Calculated properties

r2SCAN+rVV10 gives Rb₄CeNp₃S₈ (#166) a conduction-band density-of-states effective mass of 0.59 mₑ, a 300 K effective density of conduction-band states N_C of 1.1e+19 cm⁻³, an energy separation to the next conduction band of the same spin of 0.00 eV, an energy of the opposite-spin conduction band minimum above the CBM of 0.42 eV, a hole density-of-states effective mass of 16 mₑ and an effective density of states at the valence band edge at room temperature of 1.6e+21 cm⁻³.
r²SCAN gives GdIrSi3 (I4mm) a net spin moment of 0.00 μ_B/atom.
r2SCAN+U shifted to the HSE06 gap predicts that LiCrV(P₂O₇)₂ (#1) has a theoretical absorption onset energy minus bandgap of 0.18 eV, a photon energy at which the direct absorption coefficient reaches 10 μm⁻¹ of 3.80 eV, a linear absorption coefficient (direct transitions, 589 nm) of 0.00 per μm and an ideal solar cell efficiency η (thickness L = 0.5 μm, direct absorption) of 8.1 %.
r²SCAN gives Sc₂RuSnC (#123) (remark: metallic, and in good metals electrons carry most of the heat) a bulk-to-shear modulus ratio of 2.05, a longitudinal sound velocity v_L of 5.92 km s⁻¹, a transverse acoustic velocity of 3.22 km s⁻¹, a mean sound velocity v_m of 3.59 km s⁻¹, a Debye temperature T_D of 419 K and an amorphous limit of the lattice thermal conductivity of 1.1 W/(m·K).
r²SCAN gives La₂Pd₄Zn₃In (#115) an intensity reflection coefficient at 450 nm of 48 %, an intensity reflection coefficient at 550 nm of 56 %, an intensity reflection coefficient at 633 nm of 60 % and an intensity reflection coefficient at 650 nm of 63 %.
r²SCAN predicts that Ca₂RuO₄ (dicalcium ruthenate) (#61) has a Néel temperature of 43 K, a T_MFA of 62 K, a Curie–Weiss θ of -54 K, a total magnon bandwidth W_mag of 21 meV, a max. magnon speed of 8.0 km s⁻¹ and a spin-wave velocity along the slowest direction of 3.7 km s⁻¹. Experiment gives it a Néel temperature of 110 K.
r²SCAN predicts that RuZn₇ (#225) has a Ru magnetic moment of 0.30 μ_B.
r2SCAN+U predicts that Sr₃Fe₃SbSi₂O₁₄ (#150) has a modulus of rigidity of 34.6 GPa, a Young's modulus of elasticity of 93.2 GPa, a Poisson's ratio ν of 0.35, a calculated density of 4.45 g/cm³, an incompressibility K of 101 GPa and a universal anisotropy index A^U of 0.79.
r²SCAN predicts that Sc4Ni5Al (P4/mmm) has a scandium 3d density of states at the Fermi energy per eV per scandium atom of 0.50, a nickel 3d density of states at the Fermi energy per eV per nickel atom of 0.43 and an aluminum 3p density of states at the Fermi energy per eV per aluminum atom of 0.33.
r²SCAN gives RbPuSbO₆ (#74) an effective electron mass in the b direction of 1.8 mₑ, an electron effective mass along [100] of 1.8 mₑ and an electron effective mass along c of 2.1 mₑ.
r²SCAN predicts that EuB₂O₄Cl (#2) has a B–O nearest-neighbor distance of 1.32 angstrom, a Eu–O nearest-neighbor distance of 2.31 angstrom and a Eu–Cl nearest-neighbor distance of 2.84 angstrom.
r²SCAN predicts that SrAu5In2 (Immm) has a bare Drude plasma energy of 5.32 eV, a smallest principal Drude plasma energy ħω_p of 4.84 eV, a lowest volume plasmon energy E_p of 9.56 eV, a localised surface plasmon Q factor (−ε_1/ε_2) for 633 nm light of 0.74, a solar absorptance of an opaque sample of 28 % and a visible transmittance T_vis at a film thickness of 10 nm of 26 %.
r²SCAN gives Sc4Mg3In2 (P-3m1) an ε_2^inter(0.5 eV) of 69, an ε_2^inter(0.75 eV) of 46, an ε_2^inter(1 eV) of 32, an ε_2^inter(1.25 eV) of 32, an ε_2^inter(1.5 eV) of 28 and an ε_2^inter(2 eV) of 16.
r²SCAN predicts that SrInIO₆ (#163) has a mean Bader basin volume V_Bader of Sr of 17.9 Å^3, a mean Bader basin volume V_Bader of In of 12.1 Å^3, a mean Bader basin volume V_Bader of I of 8.4 Å^3 and a mean Bader basin volume V_Bader of O of 15.8 Å^3.
r²SCAN gives Cd₂ZrSnO₆ (#146) a theoretical direct gap E_g,dir with spin-orbit coupling included of 2.70 eV.
r²SCAN gives La₂Pd₄InP₃ (#115) an average interband ε₂ between 800 and 2500 nm of 29.